{"formula": "InGaSeS", "sg": "P3m1", "case": "at 1 GPa", "xc": "DFT-HSE06", "calculated minimum direct band gap [eV]": 1.480}
{"formula": "VSe", "sg": "P63/mmc", "case": "using the VS cell parameters", "xc": "DFT-PBE", "mean distance to the closest neighbouring atom [Å]": 2.385, "mean distance between the selenium site and the 6 closest atoms [Å]": 2.385}
{"formula": "MgIn2GeO6", "sg": "P-6m2", "xc": "DFT-PBEsol", "volume [A^3/atom]": 12}
{"formula": "CaNi2Se4", "sg": "Fd-3m", "xc": "DFT-r2SCAN", "near-Fermi-level density of states (DOS, window half-width ≈ 0.4 eV) [states/eV per atom]": 0.486, "spin polarization near the Fermi level [%]": 91.60, "highest spin moment of any atom [μB]": 0.884}